First-principles data

According to r2SCAN, Ca2O7SbTa in Imma, No. 74 has a formation energy of -2.83 eV/atom.
At the r2SCAN level, N6Ta3Y in P2_1/m, No. 11 shows a formation energy of -1.38 eV/atom.